First-principles data

At the DFT (PBEsol) level, Zn3Cd2In2S8 (#22) shows a longitudinal speed of sound in a polycrystal of 4.296 km/s, a transverse speed of sound in a polycrystal of 2.234 km/s and an elastic Debye temperature of 263.4 K.
According to DFT (PBEsol), Cd3Sn3BiAs2Sb3 (#8) has a longitudinal speed of sound in a polycrystal of 3.186 km/s, a transverse speed of sound in a polycrystal of 1.535 km/s and an elastic Debye temperature of 161.2 K.
At the DFT (PBEsol) level, Ti6Al2InN3 (#12) shows a longitudinal speed of sound in a polycrystal of 7.513 km/s, a transverse speed of sound in a polycrystal of 4.412 km/s and an elastic Debye temperature of 614.2 K.
According to PET-OMat-S (machine-learned potential), NiIr7 (#225) has a longitudinal speed of sound in a polycrystal of 5.138 km/s, a transverse speed of sound in a polycrystal of 2.919 km/s and an elastic Debye temperature of 399.3 K.
According to DFT (PBEsol), Co2Pt2Al (#12) has a longitudinal speed of sound in a polycrystal of 4.847 km/s, a transverse speed of sound in a polycrystal of 2.357 km/s and an elastic Debye temperature of 335.9 K.
At the DFT (r2SCAN) level, La2Cu2Al5Ga (Amm2) shows a longitudinal speed of sound in a polycrystal of 5.647 km/s, a transverse speed of sound in a polycrystal of 3.372 km/s and an elastic Debye temperature of 413.1 K.
According to PET-OMat-S (machine-learned potential), vacancy-ordered double perovskite cesium zirconium bromide (#225) has a longitudinal speed of sound in a polycrystal of 1.852 km/s, a transverse speed of sound in a polycrystal of 0.971 km/s and an elastic Debye temperature of 94.82 K.
At the DFT (PBEsol) level, GaAl4PN4 (#1) shows a longitudinal speed of sound in a polycrystal of 8.876 km/s, a transverse speed of sound in a polycrystal of 5.006 km/s and an elastic Debye temperature of 721.0 K.